Simulation summary

amorphous InGaZnO₄, metal atom (of those within 4 Å) whose 1s level changes most at interstitial H (charge +1) / LAK ΔSCF on r2SCAN geometries (remark: not checked against measurements; a learned potential made the glass; some sites aren't minima in HSE06; some sites include a lasting rearrangement of the glass) / 1σ scatter in ΔE_B(Zn 2p) over 25 sites where the atom is Zn 0.33 eV
amorphous In-Ga-Zn oxide (In:Ga:Zn = 5:1:3), metal atom (of those within 4 Å) whose 1s level changes most at an O vacancy (charge +2) / HSE06 ΔSCF on r2SCAN geometries (remark: not checked against measurements; a learned potential made the glass; most sites include a lasting rearrangement of the glass) / 1σ scatter in ΔE_B(Zn 2p) over 6 sites where the atom is Zn 0.47 eV
amorphous gallium zinc oxide with an atomic Ga:Zn ratio of 1:5, metal atom (of those within 4 Å) whose 1s level changes most at an O vacancy (charge +2) / r2SCAN ΔSCF (remark: not checked against measurements; a learned potential made the glass; some sites include a lasting rearrangement of the glass) / 1σ scatter in ΔE_B(Zn 2p) over 7 sites where the atom is Zn 0.49 eV
amorphous gallium zinc oxide with an atomic Ga:Zn ratio of 1:2, metal with a share of the trapped electrons at an O vacancy holding one H (charge -1; with two electrons trapped on metals) / LAK ΔSCF on r2SCAN geometries (remark: not checked against measurements; a learned potential made the glass; some sites may ionize in a larger cell; some sites include a lasting rearrangement of the glass; most sites are probably less stable than at charge +1) / 1σ scatter in ΔE_B(Zn 2p) over 6 sites where the atom is Zn 0.43 eV
amorphous gallium zinc oxide with an atomic Ga:Zn ratio of 1:1, nearest metal to an H on metal at interstitial H (charge -1) / HSE06 ΔSCF on r2SCAN geometries (remark: not checked against measurements; a learned potential made the glass; some sites include a lasting rearrangement of the glass; most sites probably have a lower form) / 1σ scatter in ΔE_B(Zn 2p) over 6 sites where the atom is Zn 0.35 eV
amorphous In-Ga-Zn-O (In:Ga:Zn = 1:1:2), nearest metal to an H on metal at an O vacancy holding two H (charge +2) / LAK ΔSCF on r2SCAN geometries (remark: not checked against measurements; a learned potential made the glass; some sites include a lasting rearrangement of the glass) / 1σ scatter in ΔE_B(Zn 2p) over 4 sites where the atom is Zn 0.27 eV
amorphous In-Ga-Zn oxide (In:Ga:Zn = 1:3:6), metal atom (of those within 4 Å) whose 1s level changes most at an O vacancy (charge +2) / HSE06 ΔSCF on r2SCAN geometries (remark: not checked against measurements; a learned potential made the glass; some sites aren't minima in HSE06; some sites include a lasting rearrangement of the glass) / 1σ scatter in ΔE_B(Zn 2p) over 12 sites where the atom is Zn 0.44 eV